* tetragonal Ag8Sb (I4/mmm, no. 139): PET-OMat-S (machine-learned potential) cell volume per atom 18.7 Å³ per atom
* rhombohedral Al6N5P (R3, no. 146): HSE median optical transition energy 8.736 eV
* monoclinic Sb2Bi2Se3Te3 (Cm, no. 8): HSE06+D3 cell volume per atom 30.6 Å³ per atom
* orthorhombic PtAg2Cu3 (Pmmm, no. 47): GGA-PBEsol density of states within about 0.4 eV of the Fermi energy 0.354 states/eV per atom